Computed values

compound, space group, system, functional, result
Pt₉CuSn₂, P4/mmm, "Ag_Pt (site 4 of 4), 1 in 18", r²SCAN+SOC, electronic density of states near the Fermi level (within about 0.4 eV) 0.644 states/eV per atom
Zr₃ZnIn₂, P4/mmm, "Hᵢ×, 24-atom cell", optPBE-vdW, electronic density of states near the Fermi level (within about 0.4 eV) 0.700 states/eV per atom
Ta₅Al₃, Cmmm, -, HSE06, electronic density of states near the Fermi level (within about 0.4 eV) 0.433 states/eV per atom
CsUTiTe₅, Pmma, "V_Cs×, 32-atom cell", PBEsol, electronic density of states near the Fermi level (within about 0.4 eV) 0.962 states/eV per atom; spin polarization ratio near the Fermi energy 57.57 %; net spin magnetic moment per cell 6.738 μ_B; maximum spin magnetic moment on a single atom 1.631 μ_B
La6SnO12, R-3, -, PBEsol, electronic density of states near the Fermi level (within about 0.4 eV) 1.000 states/eV per atom
Zr₃O, R3̄c, "Nb_Zr, 1 in 24", mBEEF, electronic density of states near the Fermi level (within about 0.4 eV) 0.572 states/eV per atom
WPd12Sn3, P4/mmm, "neutral W-on-Sn antisite (site 2 of 2), 32-atom cell", r²SCAN+SOC, electronic density of states near the Fermi level (within about 0.4 eV) 0.634 states/eV per atom
Al5N4As, Cm, "neutral Al vacancy (next to 4 N), 30-atom cell", HSE06, electronic density of states near the Fermi level (within about 0.4 eV) 0.120 states/eV per atom